[HSE06 ΔSCF on r²SCAN+rVV10 geometries] hydroxyl-covered monoclinic HfO2(-111) with OH densities of 2.3 nm⁻² (terminal) and 2.3 nm⁻² (bridging), C atom (in C5H7O2; bonded to O and 2 C; one of 2 alike) of reacted acetylacetone (enol) (split into C5H7O2 (on Hf) and H (on O)), coverage 0.76 per nm² (remark: not checked against measurements; other products may be lower; less sure, as electrons probably drifted into a level that the hole pulls down): ΔE_b(C 1s) relative to the C site in an isolated Hacac molecule bonded to O and 2 C (non-H neighbors at 1.31, 1.38 and 1.49 Å) = -0.55 eV
[r²SCAN ΔSCF on r²SCAN+rVV10 geometries] α-cristobalite SiO2(101) surface with 4.9 single silanol groups per nm², C atom (in a molecule with no bond to the surface; bonded to 3 H and Si; one of 6 alike) of intact adsorbed SiMe3(NHSiMe3), coverage 0.61 per nm² (remark: not checked against measurements): core-level C 1s binding-energy shift (relative to C bonded to 3 H and Si in gaseous SiMe3(NHSiMe3)) = -0.18 eV, initial-state part of the C 1s shift (relative to C bonded to 3 H and Si in gaseous SiMe3(NHSiMe3)) = 0.52 eV, final-state (screening) part of the C 1s shift (relative to C bonded to 3 H and Si in gaseous SiMe3(NHSiMe3)) = -0.70 eV
[PBEsol ΔSCF on r²SCAN+rVV10 geometries] adsorbate-free Ru (0001) facet, C atom (in C2H5; bonded to 3 H and C; one of 2 alike) of the adsorbed product of the step ZnEt* → Zn* + Et* (earlier: ZnEt2 dissociates at its bond to Et), coverage 0.99 per nm² (remark: not checked against measurements; the product may have lower forms): C 1s CLS (reference: C bonded to 3 H and C in gas-phase Et2Zn, work function φ of the adsorbate-free surface added) = -0.63 eV
[RPBE ΔSCF on r²SCAN+rVV10 geometries] adsorbate-free Mo (110) facet, C atom (bonded to 2 H and 2 C; one of 2 alike) of intact adsorbed (benzene)(1,3-cyclohexadiene)ruthenium, coverage 0.89 per nm² (remark: not checked against measurements; partly dissociated, with a bond stretched by over 18%; the hole is probably overscreened in this small cell; a charge-transfer final state, so the main line may lie higher): core-level C 1s binding-energy shift (relative to C bonded to 2 H and 2 C in gaseous Ru(C6H6)(chd), after adding the adsorbate-free surface's work function) = 0.22 eV
[HSE06 ΔSCF on r²SCAN+rVV10 geometries] a-Al2O3 (7.2 OH/nm²), C atom (in C2H6ClSi; bonded to 3 H and Si; one of 2 alike) of reacted SiMe2Cl2 (split into C2H6ClSi (on O) and Cl (with no bond to the surface)), coverage 0.90 per nm² (remark: not checked against measurements; one small patch, and a learned potential made the glass; the surface is metastable, as it has a lower form; other products may be lower): core-level C 1s binding-energy shift (relative to C bonded to 3 H and Si in gaseous SiMe2Cl2) = -1.36 eV
[HSE06 ΔSCF on r²SCAN+rVV10 geometries] pristine p(2×2)-reconstructed Si(100) with buckled dimers, C atom (bonded to H and 2 C; one of 2 alike) of intact adsorbed benzotriazole, coverage 0.85 per nm² (remark: not checked against measurements; less sure, as electrons probably drifted into a level that the hole pulls down): core-level C 1s binding-energy shift (relative to C bonded to H and 2 C in gaseous benzotriazole, 1.38 and 1.39 Å from its heavy neighbours) = -0.57 eV